- free pair of neutral phosphorus and rhodium atoms, spin-polarized (unrestricted), lowest state found: scalar-relativistic MP2 (remark: unlike r2SCAN's) excess of α over β electrons at an interatomic distance of 0.7 Å 0.00, excess of α over β electrons at an interatomic distance of 1.3 Å 0.00, excess of α over β electrons at an interatomic distance of 2 Å 0.00
- gas-phase EI fragmentation pathway La(NH2)3 + e⁻ → [La(NH2)2]⁺ + NH2 + 2e⁻: B2GP-PLYP-D3(BJ)//ωB97X-D3(BJ) (remark: not checked against measurements) thermochemical threshold at 0 K 8.87 eV
- N on O's site in amorphous In-Ga-Zn oxide (In:Ga:Zn = 1:4:1), at an O site originally bonded to Ga at 1.91 Å, Zn at 1.92 Å, In at 2.44 Å: HSE06 (relaxed in HSE06) (remark: a learned potential made the glass; not checked against measurements, and a related check on crystals missed; one site in one model) effective electron correlation energy (U) -0.09 eV
- reaction Ni(CH2CHCH2)(Cp)* → Ni(Cp)* + CH2CHCH2* on Ni/Si-terminated NiSi(111): RPBE//rev-vdW-DF2 (remark: this method puts whole depositions too far uphill) energy change of the surface reaction, each species adsorbed on its own -2.44 eV
- wurtzite SrO, fully optimized at 0 GPa: r2SCAN+rVV10 (remark: not checked against measurements; the wurtzite cell's phonons weren't tested) energy relative to the rock-salt phase 214.8 meV per formula unit
- GaAs in F-43m, [110] compression with full transverse and shear relaxation: r2SCAN (remark: past the first instability in r2SCAN) compressive true stress σ_true at 16% compressive strain 26.2 GPa, compressive true stress σ_true at 16.6% compressive strain 26.5 GPa, compressive true stress σ_true at 18% compressive strain 25.9 GPa
- gaseous Ti(OMe)⁻, triplet, anion of: methoxotitanium: ωB97X-D3(BJ) zero-point energy correction 1.090 eV, harmonic wavenumber of the lowest-frequency vibration 65 1/cm, highest vibrational frequency in the harmonic approximation 2984 1/cm
- α-cristobalite SiO2(101) with 4.9 single silanols per nm², reaction O-SiH3* + H2O2 → O-SiH2(OH)* + H2O (oxidant's insertion; following O-H* + SiH3(NiPr2) → O-SiH3* + HNiPr2; the grafted Si is bonded to one O of the surface), 1.63 nm² cell: transition-state theory on r2SCAN+rVV10 (remark: not checked against measurements) lg(r/s⁻¹) per free surface site, gas → TS, 1 Torr, 100 °C 0.8, lg(r/s⁻¹) per free surface site, gas → TS, 1 Torr, 200 °C 0.7, lg(r/s⁻¹) per free surface site, gas → TS, 1 Torr, 300 °C 0.6, lg(r/s⁻¹) per free surface site, gas → TS, 1 Torr, 400 °C 0.6, log10[k(100 °C)/s⁻¹], starting from an intermediate -7.2, log10[k(200 °C)/s⁻¹], starting from an intermediate -3.4